DFT results

- MgNiO2 (#164): revPBE (remark: doubtful: it includes the strain energy of another functional's geometry) formation energy -1.46 eV/atom
- gamma′-Fe4C (Pm-3m): DFT-PBE formation energy 0.08 eV/atom
- Ba3HfSn2S9 (#65): DFT-r2SCAN formation energy -1.47 eV/atom
- FeCoPt2 (#119): MACE-MPA-0 (machine-learned potential) formation energy -0.14 eV/atom
- ordered NbS1.5Se0.5 (#156): DFT-PBE (remark: doubtful: it includes the strain energy of another functional's geometry) formation energy -1.04 eV/atom
- InAl5Sb6 (#156): DFT-PBEsol formation energy -0.09 eV/atom
- ZrNiGeSi (#6): PW91 (remark: doubtful: it includes the strain energy of another functional's geometry) formation energy -0.37 eV/atom
- In2S (Pn-3m): DFT-r2SCAN formation energy 0.36 eV/atom
- Ba2NiB6O12 (#148): DFT-PBE (remark: doubtful: it includes the strain energy of another functional's geometry) formation energy -2.49 eV/atom
- TaSi2CGe2 (#156): PET-OMat-S (machine-learned potential) formation energy 0.30 eV/atom
- Pb7S2Se5 (#71): DFT-PBE formation energy -0.56 eV/atom
- ScCd4 (I4/m): DFT (LDA) formation energy -0.16 eV/atom